First-principles data

DFT (r2SCAN) predicts that ZrMnPt$_{6}$ (Fm$\bar{3}$m) has an average volume per atom of 16 A^3/atom.